KRhS2 [C2/m] / HSE06 hybrid DFT / a 3.641 Å / lattice parameter c 6.994 Å / crystallographic density D$_{x}$ 4.263 g/cm3 / average nearest-neighbor distance 2.586 Å / S–neighbour distance averaged over the 3 closest atoms 2.400 Å
CeCuAl [P-62m], (10-10) surface, 5.9 Å film / DFT (PBEsol) / DOS within ~0.2 eV of E$_{F}$ 3.007 states/eV per atom / degree of spin polarisation around E$_{F}$ 66.75 % / maximum spin magnetic moment on a single atom 0.935 Bohr magnetons